First-principles data

TaNiAs2 (space group Pnma, No. 62) by r2SCAN meta-GGA => formation enthalpy -0.46 eV atom⁻¹
RaSr2(O2)3 (space group C2/m, No. 12) by derived from HSE06, and from the study of self-trapping (r2SCAN, with the carrier's self-interaction removed), with any spin-orbit correction => calculated energy gap, corrected for any spin-orbit coupling, minus the depth of the self-trapped hole (STH) state measured from the VBM 1.65 eV
Co3BeSi2 (space group Cmmm, No. 65), (010) slab by r2SCAN meta-GGA => surface energy σ 1.81 J/m²
Li7Be4Mo9Si14N36 (space group Cm, No. 8) by r2SCAN+rVV10 => volume per atom 9.5 Å3/atom